Computed values

Re at the Σ9 symmetric tilt boundary with GB plane (114) and tilt axis [1-10] in bcc Mo, areal solute density 1/0.84 nm⁻² | DFT (PBEsol) (remark: only its sign in r2SCAN was checked against measurements) | Rice-Wang change in the work of separation per solute atom (negative if embrittling) (solute left where the cleavage finds it): 0.66 eV